interstitial C impurity at the asymmetric Σ75 grain boundary (3 -4 0)/(2 -11 10) of bcc Mo, misorientation angle 52.2°, site ranked 1 of 140 from the most stable by a learned potential, 0.67 solute atoms per nm² by DFT (r2SCAN) → closest C-Mo approach 2.13 Å, carbon solute charge by Bader partitioning -1.50 e, volume of the C solute's Voronoi cell 10.7 Å3